Simulation summary

Within r2SCAN, Tl₂CdGeS₄(100) in I-42m, no. 121 (film 11.5 angstroms in thickness) is found to have an ionization potential of 6.17 eV.
A sheet of InGaSe2 in Pmm2 (2 layers) was studied in r2SCAN, where its ionization potential equals 5.83 eV.
Within HISS+SOC, a thin (100)-oriented layer of K₂CdGeSe₄ (film thickness ~8 Å, plane indexed on the ordered lattice) is found to have an ionization potential of 6.34 eV.
Within vdW-DF-cx, ilmenite-type magnesium metagermanate(10-11) in R-3, no. 148 (film 12.3 angstroms in thickness) is found to have an ionization potential of 6.03 eV.